DFT results

monoclinic Sc6GeTe3Se2 (C2/m, no. 12), fixed Y6GeTe3Se2 cell by r2SCAN => bulk elastic modulus 33 GPa
tetragonal PbNi5Si (P4/mmm, no. 123), fixed Ni5GeSi cell by PBEsol+DMFT => computed band gap 0.00 eV
cubic Fe5Hf (F-43m, no. 216), (001) biaxial strain, ε = -2% by LDA+SOC => magnetic moment per atom 1.49 μ_B/atom
tetragonal Cd2BeS2Se (I4mm, no. 107) by vdW-DF3-opt2 (remark: doubtful: it includes the strain energy of another functional's geometry) => heat of formation -0.43 eV/atom
rhombohedral BiSr3O6 (R-3, no. 148) by PBEsol => heat of formation -2.08 eV/atom
orthorhombic PtGeO (Pca21, no. 29) by r2SCAN => bulk elastic modulus 164 GPa
monoclinic GdC2 (C2/m, no. 12) by HSE06 => computed band gap 0.00 eV
trigonal Mg7HgS6Se2 (P3m1, no. 156) by SevenNet-l3i5 (machine-learned potential) => elastic stiffness constant C44 15.09 GPa, Poisson's ratio (Voigt–Reuss–Hill average) 0.346, polycrystalline P-wave velocity 4.959 km s⁻¹, S-wave velocity of the polycrystalline material 2.404 km s⁻¹, θ_D from elastic constants 276.7 K
orthorhombic As3NbO7 (C2221, no. 20) by MACE-MPA-0 (machine-learned potential) (remark: doubtful: it relaxed to a cell whose proportions differ from the given one's by over 8%) => lowest zone-center optical phonon frequency (negative if imaginary) -438.1 cm-1
hexagonal ordered Ta0.5Nb0.5C (P-6m2, no. 187), pressurized to 10 GPa by SCAN => D(E) averaged from about 0.2 eV below to about 0.2 eV above E_F 0.344 states/eV per atom, Fermi-surface average of v_F 4.890 10⁵ m/s
triclinic SnZrHf2S8 (P1, no. 1), pressurized to 1.5 GPa by MACE-MPA-0+D3(BJ) (machine-learned potential) => volume 21.2 Å3/atom
tetragonal NiPt2Co3Pd2 (I-4m2, no. 119), (100) biaxial strain, ε = +0.75% by r2SCAN => volume 13.2 Å3/atom
monoclinic Pt2SnS2Se4 (Cm, no. 8) by HSE06+D3 => mass density 7.400 g cm⁻³, average nearest-neighbor distance 2.458 Å, lattice parameter a 19.01 Å, cell length b 3.682 Å, cell parameter along the c axis 5.698 Å, β (conventional cell) 90.28 deg
rhombohedral AlGa2B2As5 (R3m, no. 160), 10% unlike-species pairs, R3m ordering by SevenNet-0 (machine-learned potential) => energy per atom referenced to the R3m-ordered phase with 40% unlike pairs 2.185 meV atom⁻¹
trigonal ScGaCu2O4 (P-3m1, no. 164) by SevenNet-l3i5 (machine-learned potential) => bulk elastic modulus 145 GPa
Ba2FePbS6 (P4/mmm) by HSEsol => magnetic moment per atom 0.36 μ_B/atom